First-principles data

* Pd(111) with 1.0 Br per nm² on its terrace, etch step *PdBr + *Br → PdBr2(g) (the Pd is an adatom, and takes Br from the terrace), 1.05 nm² cell: r2SCAN+rVV10 (remark: not checked against measurements; another form of the site takes a further ligand with no barrier; r2SCAN+rVV10's magnetism here may be an artefact) surface reaction energy before product desorption -0.12 eV, reaction energy to the adsorbed product in its lowest form found -0.34 eV
* bare β-Si3N4(0001), O atom (bonded to C, and to Si of the surface; one of 3 alike) of intact adsorbed W(CO)6, coverage 0.67 per nm²: HSE06 ΔSCF on r2SCAN+rVV10 geometries (remark: its lab check passed, but had no case like this; the surface is metastable, as it has a lower form) BE(O 1s) relative to E_vac of the surface prior to adsorption (single-line experimental calibration) 537.05 eV